Simulation summary

gaseous SnH(CF3), name: hydrido(trifluoromethyl)tin; binary-encounter-Bethe (BEB) theory on G0W0 levels//ωB97X-D3(BJ) (remark: not checked against measurements); total electron ionization cross section at 70 eV: 9.20 Å²; total electron ionization cross section at 100 eV: 9.29 Å²; total electron ionization cross section at 200 eV: 7.88 Å²; total electron ionization cross section at 500 eV: 4.93 Å²; total electron ionization cross section at 1000 eV: 3.07 Å²